Calculated properties

Rb$_3$GdF$_6$ [No. 12] by DFT (r2SCAN) -> conduction-band density-of-states effective mass 0.37 m0, conduction-band effective DOS at 300 K 5.6e+18 per cm³, energy offset of the next same-spin conduction band 0.19 eV, absolute energy difference between the majority- and minority-spin conduction band edges 0.06 eV, hole effective mass 26 m0, density of states effective mass of holes 21 m0
C$_{12}$H$_{16}$Br$_2$MnN$_8$ [No. 15] by r2SCAN+rVV10 -> conduction-band density-of-states effective mass 3.1 m0, conduction-band effective DOS at 300 K 1.4e+20 per cm³, energy offset of the next same-spin conduction band 0.00 eV, absolute energy difference between the majority- and minority-spin conduction band edges 0.64 eV, density of states effective mass of holes 15 m0, hole effective density of states (Nv) at 300 K 1.5e+21 per cm³
RbBi(SO$_4$)$_2$ [No. 148] by DFT (r2SCAN) -> conduction-band density-of-states effective mass 1.7 m0, conduction-band effective DOS at 300 K 5.7e+19 per cm³, energy separation between the two lowest conduction bands 0.13 eV, hole effective mass 7.0 m0, density of states effective mass of holes 14 m0, hole effective density of states (Nv) at 300 K 1.4e+21 per cm³
Y$_2$ZnO$_4$ [No. 12] by DFT (r2SCAN) -> conduction-band density-of-states effective mass 0.58 m0, conduction-band effective DOS at 300 K 1.1e+19 per cm³, energy separation between the two lowest conduction bands 1.52 eV, hole effective mass 2.1 m0, density of states effective mass of holes 2.4 m0, hole effective density of states (Nv) at 300 K 9.4e+19 per cm³
RbTiCl5 [Imm2] by r2SCAN+rVV10 -> conduction-band density-of-states effective mass 20 m0, conduction-band effective DOS at 300 K 2.2e+21 per cm³, energy separation between the two lowest conduction bands 0.03 eV, hole effective mass 3.6 m0, density of states effective mass of holes 3.9 m0, hole effective density of states (Nv) at 300 K 2e+20 per cm³
AgAuGa$_2$S$_4$ [No. 82] by DFT (r2SCAN) -> conduction-band density-of-states effective mass 0.14 m0, conduction-band effective DOS at 300 K 1.4e+18 per cm³, energy separation between the two lowest conduction bands 1.90 eV, hole effective mass 0.87 m0, density of states effective mass of holes 1.0 m0, hole effective density of states (Nv) at 300 K 2.7e+19 per cm³
Na$_3$Sr$_2$NbSe$_6$ [No. 12] by r2SCAN+rVV10 -> conduction-band density-of-states effective mass 1.8 m0, conduction-band effective DOS at 300 K 6.2e+19 per cm³, energy separation between the two lowest conduction bands 0.13 eV, hole effective mass 0.92 m0, density of states effective mass of holes 2.8 m0, hole effective density of states (Nv) at 300 K 1.2e+20 per cm³
SrHgGeSe4 [Ama2] by r2SCAN+rVV10 -> conduction-band density-of-states effective mass 0.48 m0, conduction-band effective DOS at 300 K 8.3e+18 per cm³, energy separation between the two lowest conduction bands 0.76 eV, hole effective mass 0.64 m0, density of states effective mass of holes 0.84 m0, hole effective density of states (Nv) at 300 K 1.9e+19 per cm³
YMoN$_3$ [No. 26] by DFT (r2SCAN) -> conduction-band density-of-states effective mass 1.6 m0, conduction-band effective DOS at 300 K 5.2e+19 per cm³, energy separation between the two lowest conduction bands 0.76 eV, hole effective mass 1.2 m0, density of states effective mass of holes 1.3 m0, hole effective density of states (Nv) at 300 K 3.7e+19 per cm³
K3LiPtO4 [C2/c] by DFT (r2SCAN) -> conduction-band density-of-states effective mass 20 m0, conduction-band effective DOS at 300 K 2.3e+21 per cm³, energy offset of the next same-spin conduction band 0.09 eV, hole effective mass 21 m0, density of states effective mass of holes 17 m0, hole effective density of states (Nv) at 300 K 1.8e+21 per cm³
Ca$_3$BeON$_2$ [No. 123] by DFT (r2SCAN) -> conduction-band density-of-states effective mass 0.40 m0, conduction-band effective DOS at 300 K 6.4e+18 per cm³, energy separation between the two lowest conduction bands 0.51 eV, hole effective mass 0.99 m0, density of states effective mass of holes 2.0 m0, hole effective density of states (Nv) at 300 K 6.9e+19 per cm³
kullerudite (NiSe$_2$) by DFT (r2SCAN) -> conduction-band density-of-states effective mass 2.7 m0, conduction-band effective DOS at 300 K 1.1e+20 per cm³, energy offset of the next same-spin conduction band 0.00 eV, hole effective mass 0.59 m0, density of states effective mass of holes 1.4 m0, hole effective density of states (Nv) at 300 K 4.2e+19 per cm³